When Rh2CuAl2 (P3m1) is calculated with DFT-HSE06, the density of states N(E) averaged over approximately EF ± 0.2 eV is 0.243 states/eV per atom.